Q: What does r²SCAN+rVV10 give for the etch step (*Si)CF3 + F2(g) → *SiF + CF4(g) (F2 breaking the last C-Si back bond; once the site has reacted with 2 F2; C in place of the reacting Si atom) on (100) silicon with a 2×1 dimer reconstruction and every dimer atom singly F-terminated (1.18 nm² cell) (remark: may include the relief of strain in an etched pit)?
A: The Δμ⊥ per cell (outward positive, post-step minus pre-step surface, any gas product gone) is 0.01 e Å.

Q: What does r²SCAN+rVV10 give for the etch step (*O)SiF3 + HF(g) + NH3(g) → *OH + NH3(g) + SiF4(g) (HF breaking the last Si-O back bond, with NH3 as the proton's relay; once the site has reacted with 1 HF) on amorphous SiO2 surface with 4.1 fluorine atoms per square nanometer (at the Si that starts bonded to F at 1.56, F at 1.57, F at 1.57 and O at 1.61 Å, whose 1.61 Å bond breaks, 1.45 nm² cell) (remark: one patch of a glass that a learned potential made; one site of one small amorphous model; the saddle covers only a later part of the step; the surface is metastable, as it has a lower form)?
A: The Δμz per cell (TS − initial surface, z pointing out of the surface) is 0.84 e Å.